simple cubic Sb, initial space group R-3m
functional: rev-vdW-DF2
remark: doubtful
mean density of states in a window of roughly ±0.4 eV centred on E<sub>F</sub>: 0.507 states/eV per atom

Al<sub>5</sub>AuW<sub>2</sub> in P4/mmm
functional: DFT-LDA
average volume per atom: 15 Å^3/atom

NbWTe₄ in P6̄m2, +2% (0001) biaxial strain
functional: DFT (r2SCAN)
mean density of states in a window of roughly ±0.2 eV centred on E<sub>F</sub>: 0.515 states/eV per atom

W<sub>4</sub>TaCN<sub>4</sub> in P-6m2
functional: PET-OMAD-S (machine-learned potential)
enthalpy of formation: -0.5 eV atom⁻¹

AlGa<sub>2</sub>InO<sub>6</sub> in Cm, -1% isotropic strain within the (010) plane
functional: revPBE+D3(BJ)
remark: doubtful
directional harmonic mean hole mass ⟨1/m<sub>h</sub>*⟩⁻¹: 1.888 mₑ

BaSrHf2O6 in Cmmm
functional: DFT (PBEsol)
electron band mass: 0.48 mₑ

VFeBa<sub>2</sub>O<sub>6</sub> in Pmm2
functional: DFT (r2SCAN)
mean density of states in a window of roughly ±0.2 eV centred on E<sub>F</sub>: 0.178 states/eV per atom
spin polarization near E<sub>F</sub>: -24.86 %
highest spin magnetic moment among all atomic sites: 3.580 μ_B

LuTl3 in Pm-3m, on the lattice of LaTl3
functional: DFT (r2SCAN)
remark: doubtful
mean density of states in a window of roughly ±0.2 eV centred on E<sub>F</sub>: 0.560 states/eV per atom

GaScY<sub>6</sub>N<sub>8</sub> in C2/m
functional: DFT (PBE)
remark: doubtful: it includes the strain energy of another functional's geometry
enthalpy of formation: -1.5 eV atom⁻¹

TaNb2P3 in Amm2
functional: SevenNet-l3i5 (machine-learned potential)
min. optical phonon freq. at Γ (imag. as negative): 106.2 cm-1

SnHfCs<sub>4</sub>Cl<sub>12</sub> in R-3m
functional: PET-OMat-S (machine-learned potential)
average volume per atom: 35 Å^3/atom

Mo<sub>4</sub>SSe<sub>7</sub> in P3m1, -0.5% isotropic strain within the (0001) plane
functional: GFN1-xTB (tight binding)
remark: doubtful: it relaxed to a cell whose proportions differ from the given one's by over 8%
directional harmonic mean hole mass ⟨1/m<sub>h</sub>*⟩⁻¹: 1.450 mₑ
E<sub>strain</sub>: 0.488 meV atom⁻¹
direction-averaged in-plane stress σ<sub>ip</sub> (positive for tension): -0.796 GPa